First-principles data

PET-OMAD-S (machine-learned potential) gives In2Sc3GaN6 (Pm) a lowest optical phonon at the zone centre (negative if imaginary) of 87.76 cm⁻¹.